DFT results

formula	symmetry	method	result
CLaMo2Si2	#123	DFT-LDA	formation energy -0.54 eV per atom
CdPbSnS3	Pmn21	r2SCAN meta-GGA	mean electron effective mass 0.36 electron masses